{"formula": "S diffusion along the (11-22)[1-100] symmetric tilt grain boundary in hcp Ru", "xc": "GGA-PBEsol", "remark": "the same calculation in r2SCAN missed its lab check", "segregation energy referenced to the solute's lowest-energy site in bulk Ru (negative values favor segregation) [eV]": -0.87}